Simulation summary

bare W(110), one impact of a neutral 25 eV Ne atom, incident along the normal, aimed at a point 0.1 Å from the highest W atom, on a line that passes 0.10 Å from W at the top and 1.48 Å from W 2.1 Å below the top, slab at 0 K, at the moment of the greatest force on the projectile / r2SCAN molecular dynamics (remark: one trajectory, not a mean) / force on the projectile 100.3 eV/Å / distance from the projectile to the nearest W atom 1.30 Å / depth of the projectile (below the host's highest atom, negative above it) -1.27 Å / kinetic energy of the projectile 0.10 eV